According to r²SCAN+rVV10, the reaction SiH3CH3(g) → SiH2CH3* + H* (dissociative adsorption) at the two atoms of one dimer (bare Ge and bare Ge) on clean Si(001)-2×1, with its top two layers of Ge (2.36 nm² cell) has a R(Si-Ge) in the transition-state geometry, new bond of 2.72 Å, a R(H-Ge) in the transition-state geometry, new bond of 1.64 Å, a TS bond length of the Si–H bond that is cleaved of 1.84 Å and a lower bound on ν‡ (imaginary mode, absolute value) of 301 cm⁻¹.